{"formula": "rutile GeO2", "sg": "P42/mnm", "case": "Os on Ge's site, net spin 3 μB at charge +1 and 2 μB at charge 0", "xc": "HISS + one-dimensional multiphonon theory with HSE06 coupling", "remark": "the spin is unsure; other routes probably dominate; such values missed their lab check badly, and real capture can be far faster", "direct nonradiative multiphonon electron capture cross section at T = 300 K, initial charge state +1 [cm²]": 4.3e-24}
{"formula": "entrance complex for the Ti(CH3)Cl2 + SiH3Cl abstraction channel of the gas-phase Ti(CH3)Cl3 + SiH3 reaction", "case": "doublet state", "xc": "r2SCAN-D4//ωB97X-D3(BJ)", "remark": "not checked against measurements", "ΔH_298 with respect to the isolated reactants [kJ/mol]": -14.9}
{"formula": "HfN", "sg": "Fm-3m", "case": "free-standing [100] nanowire (d = 1.02 nm), 32-atom Hf16N16 repeat unit", "xc": "r2SCAN meta-GGA", "proportion of bulk bonds up to 2.7 Å long missing from the unrelaxed as-cut structure [%]": 17, "share of atoms with fewer nearest neighbours than in the bulk (ideal cut) [%]": 75}
{"formula": "OCHC(C)CHO_ads on iridium (100)", "xc": "rev-vdW-DF2", "shortest interfacial C–Ir bond, adsorbate C to surface Ir [Å]": 2.09, "shortest interfacial O–Ir bond, adsorbate O to surface Ir [Å]": 2.12, "longest C-C bond length in the adsorbate [Å]": 1.47, "C–H bond length in the adsorbate [Å]": 1.10, "C–O bond length in the adsorbate [Å]": 1.28}
{"formula": "SiH3Cl* scission to SiH2Cl* + H* on Si-terminated IrSi (011) (axis convention b < a < c) precovered by 10.2 F nm⁻²", "case": "lateral cell area: 1.57 nm²", "xc": "harmonic transition-state theory on r2SCAN+rVV10//rev-vdW-DF2", "remark": "the same calculation in rev-vdW-DF2 missed its lab check on clean surfaces' barriers; the surface itself rearranges; the layer rearranges into a lower form than its reference; an adsorbed state may be short-lived; it may split as it lands; the layer has a lower arrangement that the search missed; the saddle has no imaginary mode on a rigid slab; counts from the reactant's rearranged layer; the top may be too high, as its layer is in a higher form than the reactant's; the search may have missed a lower arrangement of the layer; may include a further rebuilding of the surface; DFT didn't follow the whole path; may be too fast, as any rise to the separated fragments isn't counted", "decadic logarithm of the forward rate coefficient in s⁻¹ at 200 °C": 11.7, "decadic logarithm of the forward rate coefficient in s⁻¹ at 300 °C": 11.7, "decadic logarithm of the forward rate coefficient in s⁻¹ at 400 °C": 11.7}
{"formula": "near-interface V_Si at the polar faces of 4H-SiC under nitrided SiO2", "case": "5.8 Å into the 4H-SiC from interface 1, the Si face, (0001), of 4H-SiC against nitrided SiO2, at a site bonded to 4 C", "xc": "HSE06 hybrid DFT", "remark": "one site in one model; the defect moves or rebonds away from this site; this method missed its lab check", "isotropic C-13 hyperfine coupling of the atom with the most spin at charge state 0 [MHz]": 55.4}
{"formula": "AuAl2", "sg": "Fm-3m", "case": "S migration by the interstitial mechanism, at rest S takes a site of Au and pushes that atom out", "xc": "r2SCAN meta-GGA", "remark": "not checked against measurements; the lowest interstitial has a host atom off its site, which may take a high barrier to reach; in the undisturbed crystal it would dissolve less, bind to vacancies more strongly and perhaps move faster", "migration energy for three-dimensional diffusion excluding zero-point energy [eV]": 0.78, "ZPE-corrected migration barrier for 3D diffusion [eV]": 0.78}
{"formula": "amorphous In-Ga-Zn oxide (In:Ga:Zn = 1:1:2)", "case": "Zn atom (bonded to 3 O; to 4 O without the defect; 2.68 Å from the defect) at an O vacancy (charge 0; the missing O was bonded to 1 In, 1 Ga and 2 Zn; nearest metals Ga at 1.6 Å, In at 1.6 Å, Zn at 2.7 Å, Zn at 2.9 Å and Ga at 3.1 Å)", "xc": "r2SCAN meta-GGA", "remark": "not checked against measurements; a learned potential made the glass; with the core hole its sign may differ", "initial-state ΔBE(Zn 1s) vs. the Zn mean in the defect-free film [eV]": 0.60, "initial-state Zn 1s core-level binding energy shift relative to the same atom in the defect-free structure [eV]": 0.62}
{"formula": "a free-standing (101) film of 8 cation layers cut from monoclinic (P21/c) Hf0.5Zr0.5O2", "case": "Hf and Zr in alternate planes, with 3 H2O taken up on each face per 41 Å² cell", "xc": "LDA on r2SCAN+rVV10 geometries", "remark": "the same calculation in r2SCAN+rVV10 missed its lab check", "specific surface energy (mean of both faces, relative to the crystal and free H2O at 0 K) [J/m²]": -0.22, "integral adsorption energy per H2O, starting from the uncovered film (negative for exothermic uptake) [eV]": -1.832}
{"formula": "amorphous Al2O3 bearing 7.2 fluorine atoms per square nanometer", "case": "C atom (bonded to 2 H, C and Ga; one of 2 alike) of intact adsorbed GaEt3, areal coverage of 0.90 per square nanometer", "xc": "HSE06 ΔSCF on r2SCAN+rVV10 geometries", "remark": "its lab check passed, but had no case like this; one small patch, and a learned potential made the glass; the surface is metastable, as it has a lower form; a bond of the surface opens", "binding energy E_b of the carbon 1s level with respect to the vacuum level of the surface without adsorbates (calibrated to one measured line) [eV]": 289.93}
{"formula": "2×1-reconstructed Si(100) slab with both atoms of every dimer singly F-terminated", "case": "surface Si atom (bonded to F and 2 Si, and to F of the adsorbate; 1.5 Å below the adsorbate-free surface's top heavy atom) beside reacted hexafluorobutadiene (split into C4F5 (on Si) and F (on Si)), areal coverage of 0.85 per square nanometer", "xc": "r2SCAN+rVV10", "remark": "other products may be lower", "d(Si–F) [Å]": 1.60, "minimum bond distance r_min(Si–Si) [Å]": 2.33, "longest Si-Si bond distance [Å]": 2.35, "Si–F bond length to the adsorbate [Å]": 1.59}
{"formula": "HfSi2", "sg": "Cmcm", "case": "free-standing (010) nanofilm (thickness 1.7 nm), 11 atomic planes, Si termination top and bottom, bulk-truncated d_12(Si–Hf) = 2.10 Å, 300 K, I ∥ [100]", "xc": "PBEsol + non-self-consistent spin-orbit coupling on rescaled r2SCAN geometries", "remark": "not checked against measurements", "ballistic Landauer conductance per unit width at μ − E_F = -0.2 eV [G₀/nm]": 12.5, "ballistic Landauer conductance per unit width at μ − E_F = -0.1 eV [G₀/nm]": 11.8, "ballistic Landauer conductance per unit width at μ − E_F = +0.1 eV [G₀/nm]": 10.4, "ballistic Landauer conductance per unit width at μ − E_F = +0.2 eV [G₀/nm]": 10.6}
{"formula": "Fe at the bcc Mo Σ5 (210)[001] symmetric tilt GB", "case": "Γ = 1/0.89 atoms/nm²", "xc": "RPBE", "remark": "the same calculation in r2SCAN missed its lab check", "lowest segregation energy, referenced to a substitutional site in bulk Mo (negative values favour segregation) [eV]": -0.94}
{"formula": "β-Si3N4(0001) surface with 6.0 NH2 and 6.0 NH groups per nm²", "case": "etch step (*N)2SiF2 + HBr(g) → (*N)SiBrF2 + *NH (HBr breaking the Si-N back bond; once the site has reacted with 1 HF; the site also has a dative bond to *NH2), A = 1.50 nm² per surface cell", "xc": "r2SCAN+rVV10", "remark": "a proton is already shared or passed in the adsorbed state", "change in zero-point energy on adsorption, before reaction [eV]": 0.15}
{"formula": "vacancy-compensated Zn-doped Pca2₁ ZrO2, Zn on 3.12% of cation sites and vacancies on 1.56% of O sites", "case": "(001) thin film under +2% biaxial strain, one quasirandom Zr31ZnO63 supercell", "xc": "DFT-LDA", "remark": "not checked against measurements", "mean static relative permittivity at constant strain": 26.6, "out-of-plane static relative permittivity of the film, strain-clamped": 27.8, "mean high-frequency relative permittivity": 5.44, "static k value along the long a-axis at fixed strain": 22.3, "static dielectric tensor component ε_22 at constant strain": 29.6, "static dielectric constant along the polar c axis at fixed strain": 27.8}
{"formula": "NaCl-type ZnS with Ca substituting 41.7% of the cations", "case": "fully relaxed, single Zn28Ca20S48 SQS", "xc": "r2SCAN+rVV10", "cell volume divided by the number of cation sites [Å^3]": 39.68}
{"formula": "two-step thermal ALD of Rh on Rh(211), with a [RhCl(CO)2]2 dose followed by a H2O dose", "case": "doses: 10 Pa for 2 s then 100 Pa for 10 s, with 5 s purges", "xc": "a mean-field microkinetic model on rev-vdW-DF2 (worse than guessing on published processes)", "remark": "this model missed its lab check; every site acts as a step edge in the model; the model has no sink for the precursor's carbon, so any that stays limits growth; no sign that the precursor is stable; rests on which adsorbates are assumed to crowd each other", "high-temperature end of the ALD window for a scan from 50 to 400 °C [°C]": 200}
{"formula": "sixth intermediate in the aqueous cleavage of the Si-N bond of Si(NH2)3-N(SiH3)2 (a cluster model of silicon nitride) by HF with H3PO4", "case": "3 further explicit waters, etchant at 1 mol/L, its parts already together, associative path; at this point: adduct", "xc": "ωB97M-V/SMD//B3LYP-D4", "Si-N WBO (bond to leaving group)": 0.62, "intrinsic atomic orbital (IAO) charge on the Si center [e]": 1.72, "IAO charge q(N) of the leaving atom [e]": -1.32}
{"formula": "4H-SiC", "sg": "P63mc", "case": "S on C's site next to interstitial N, on the hexagonal site of C, net spin 0 μB at charge +1 and 1 μB at charge 0, in a metastable form at charge 0", "xc": "r2SCAN meta-GGA", "remark": "one charge is never the lowest (negative U); from an extrapolated curve; such barriers missed their lab check, and real ones can be far lower", "height of the crossing point above the initial-state minimum in the configuration coordinate diagram, electron capture at q = +1 [eV]": 0.04, "Marcus-theory energy barrier to electron capture, initial charge +1 [eV]": 0.06, "Marcus barrier for hole capture in charge state 0 [eV]": 1.86}
{"formula": "AlN(10-10) with 1 ML NH2 atop surface Al and 1 ML H atop surface N (one per site)", "case": "band of the rock of CH3 bonded to Si (mixed with the antisymmetric Si-C stretch of CH3 bonded to Si; the 3rd highest in wavenumber of 3 such; one mode per cell) at the reacting site after the step N-H* + SiMe3(NMe2) → N-SiMe3* + HNMe2, A_cell = 0.9 nm²", "xc": "DFT (PBEsol)", "remark": "not checked against measurements; the product may have lower forms; rough, from few k-points", "IR band intensity per simulation cell (sum over both field directions parallel to the surface) [km/mol]": 2.2}
{"formula": "cubic Y2O3", "sg": "Ia-3", "case": "vacancy of Y next to interstitial H, charge -1, spin 1/2, on the Y site with 6 O at a mean 2.28 Å, about C1 symmetry, nucleus: O with 3 Y at 2.15 to 2.19 Å, 3.25 Å from the atom with the most spin, mean of 2 alike", "xc": "HSE06 hybrid DFT", "remark": "this charge is never the stable one", "¹⁷O A-tensor eigenvalue of smallest magnitude [MHz]": 0.48, "intermediate-magnitude principal value of the ¹⁷O hyperfine tensor [MHz]": 0.68, "¹⁷O principal hyperfine coupling constant (largest in magnitude) [MHz]": -9.62, "core correction A_1c to the ¹⁷O Fermi-contact hyperfine coupling [MHz]": 2.83}
{"formula": "monoclinic HfO2", "sg": "P21/c", "case": "Sc(Hf)-Ti(Hf) associate, charge 0, spin 1/2, about C1 symmetry, nucleus: Hf with 7 O at 2.05 to 2.23 Å, 2.23 Å from the atom with the most spin", "xc": "HSE06 hybrid DFT", "remark": "a lower, rearranged state exists", "spin density integrated over the atom's Voronoi cell [electrons]": -0.013, "PAW-sphere p spin population of the atom [electrons]": -0.001, "d-projected spin magnetization within the atom's PAW sphere [electrons]": -0.012}
{"formula": "bilayer of WSiGeN4 (N-Ge-N-W-N-Si-N from the bottom) on MoSi2N4 in AbBcBbA BcCaCcB stacking", "case": "stacking written from the bottom layer up, anion sites capitalized, lattice mismatch fully accommodated by strain", "xc": "DFT-LDA", "remark": "not checked against measurements", "vertical separation between the closest atomic planes of neighboring layers [Å]": 2.907, "electrostatic potential step Δφ across the slab (vacuum above minus below) [mV]": 682.3, "interlayer shear phonon frequency with the layers treated as rigid [1/cm]": 16.8, "interlayer breathing frequency ω_LB in the rigid-layer model [1/cm]": 25.6}
{"formula": "lone Zr ad-atom directly on GaN(10-10), with no layer in between", "xc": "r2SCAN+rVV10", "remark": "the adatom is metastable, as it's lower once it enters or rearranges the surface", "closest N separation at the energetically most favourable adsorption site [Å]": 2.00, "Δz from the clean surface's topmost atom, at the most stable binding site [Å]": 1.37, "q_Bader at the most stable adsorption site [e]": 1.82, "absolute Hirshfeld spin moment of the adatom at its most stable site [Bohr magnetons]": 0.00}
{"formula": "GaAs", "case": "Cl(i), q = +1", "xc": "HSE06 hybrid DFT", "remark": "from a small supercell, whose images affect the defect strongly", "nearest-neighbor Cl–As distance [Å]": 2.23, "nearest-neighbor Cl–Ga distance [Å]": 2.29, "2nd shortest Cl-As interatomic distance around Cl [Å]": 2.88, "interatomic distance r(Cl–Ga) to the 2nd through 3rd closest Ga atoms [Å]": 3.09}
{"formula": "HfSiO4", "sg": "I41/amd", "case": "Al(Si)-Si(Hf) associate, minimum-energy configuration at every charge state", "xc": "DD-r2SCAN", "remark": "the pair may not be bound; not checked against measurements", "lowest eigenvalue of the elastic dipole tensor in charge state -3, with the Fermi level at the VBM (positive for lattice expansion) [eV]": 20.7, "elastic dipole tensor, middle principal component, q = -3, E_F at VBM, positive if the defect expands the lattice [eV]": 25.3, "largest principal elastic dipole component, q = -3, Fermi level referenced to and set at the VBM (positive sign for lattice dilation) [eV]": 35.7}
{"formula": "In–O bond rupture by aqueous HF attack on indium silicate modeled as the [In(OH)3–OSi(OH)3]⁻ cluster", "case": "with 3 extra explicit water molecules and 1 M etchant, route where the new group first attaches to the metal", "xc": "ωB97M-V/SMD//B3LYP-D4", "remark": "this method missed its lab check; includes the metal's uptake of water; the metal may hold too few waters; forms with a further bridge, which can be much lower, were left out", "ΔG_PC relative to isolated reactants (T = 25 °C) [kJ/mol]": -26.2}
{"formula": "As-site-doped AlAs (F-43m) with 3.4×10²⁰ Te atoms per cm³ (1.56% of that sublattice)", "case": "regularly spaced neutral dopants, constrained to the pristine r2SCAN cell, no SO coupling", "xc": "TASK on r2SCAN geometries", "remark": "not checked against measurements", "dopant-induced shift of the lowest CBM sublevel [eV]": -0.130, "unfolded spectral weight of the lowest component of the split conduction band minimum [%]": 33, "energy shift on doping of the second-lowest component of the split conduction band minimum [eV]": -0.016, "spectral weight (split conduction band edge, 2nd-lowest level) [%]": 67}
{"formula": "equilibrium [Fe(H2O)6]²⁺ + C10H12N2O8⁴⁻ ⇌ [Fe(C10H12N2O8)]²⁻ + 6 H2O in aqueous solution", "case": "ligand, in any protonation state: ethylenediaminetetraacetate", "xc": "LC-ωPBE-D3(BJ)/SMD//B3LYP-D4 with no outer waters", "remark": "the same calculation in ωB97M-V/SMD missed its lab check; the method's mean absolute error on like measurements is 10.4 log units", "log10 of the complex formation constant at 25 °C": 48.0}
{"formula": "amorphous In-Zn oxide (In:Zn = 5:1)", "case": "O atom (bonded to 1 In and 3 Zn; 2.81 Å from the defect) at interstitial H (charge -1; as a hydroxyl; nearest metals Zn at 2.5 Å, Zn at 2.7 Å, In at 2.8 Å, In at 2.8 Å and In at 2.9 Å)", "xc": "HSE06 on r2SCAN geometries", "remark": "such values missed their lab check; a learned potential made the glass; it may ionize in a larger cell; metals trap two of the electrons, and in HSE06 such forms are almost never as stable as charge +1; the sign means little, as η is near 1", "oxygen-17 quadrupolar coupling C_Q [MHz]": 2.01}
{"formula": "amorphous indium-gallium oxide (2:1 In:Ga)", "case": "O atom (bonded to 1 In and 2 Ga at 1.85 to 2.17 Å), defect-free, melt-quenched sample 6", "xc": "LAK on r2SCAN geometries", "remark": "such values missed their lab check; a learned potential made the glass", "oxygen-17 quadrupolar coupling C_Q [MHz]": 5.40}
{"formula": "am-SiO2 with a surface OH concentration of 4.1 per nm²", "case": "O atom (in C2H7O3Si; bonded to H and Si; donating an H bond to O) of the adsorbed product of the step O-Si(OMe)3* + H2O → O-Si(OH)(OMe)2* + MeOH (earlier: Si(OMe)4 binds at O-H and loses OMe as MeOH), areal coverage of 0.69 per square nanometer", "xc": "HSE06 ΔSCF on r2SCAN+rVV10 geometries", "remark": "its lab check passed, but had no case like this; one small patch, and a learned potential made the glass; the surface is metastable, as it has a lower form; the product may have lower forms", "binding energy E_b of the oxygen 1s level with respect to the vacuum level of the surface without adsorbates (calibrated to one measured line) [eV]": 537.98, "XPS chemical shift of O 1s from the substrate component [eV]": -0.19}